At the HSE06 level, ZrGeO4 (space group I41/amd) shows a total magnetic moment per atom of 0.00 Bohr magnetons per atom.
According to HSE06, K4ZnSeS2 (space group P21) has a total magnetic moment per atom of 0.00 Bohr magnetons per atom.
At the r2SCAN+rVV10 level, CaO2 (space group P3121) shows a total magnetic moment per atom of 0.00 Bohr magnetons per atom.
At the r2SCAN+U level, Nd2Cr3O12 (space group Pba2) (remark: 4f moments left out) shows a total magnetic moment per atom of 0.00 Bohr magnetons per atom.
At the r2SCAN+rVV10 level, AlTa4Se8 (space group F-43m) shows a total magnetic moment per atom of 0.00 Bohr magnetons per atom.
According to r2SCAN+rVV10, BeCl2 (space group P-4m2) has a total magnetic moment per atom of 0.00 Bohr magnetons per atom.
According to r2SCAN+rVV10, Li2B (space group R3m) has a total magnetic moment per atom of 0.00 Bohr magnetons per atom.
At the PBEsol level, ScPt3B (space group P4mm) shows a total magnetic moment per atom of 0.00 Bohr magnetons per atom.